Computed values

r2SCAN+rVV10 predicts that wurtzite ZnO with Ca on 25% of the cation sites ((0001) film at +1% biaxial strain, one quasi-random Zn36Ca12O48 cell, uniform polarization reversal through the layered hexagonal structure) has a volume per cation site (TS) of 23.91 Å3, an axial ratio c/a of the saddle-point configuration of 1.400 and a calculated band gap E$_g$ (at the transition state) of 2.16 eV.

r2SCAN+rVV10 gives O-deficient orthorhombic Pca2_1 ZrO$_2$ with uncompensated vacancies on 1.56% of the O sites (clamped to the polar phase's (001) plane at -2% biaxial strain, in its own lowest orientation, Zr32O63 cell) a volume per cation site of 33.85 Å3 and a σ$_∥$ (mean in-plane stress, tensile positive) of -0.2 GPa.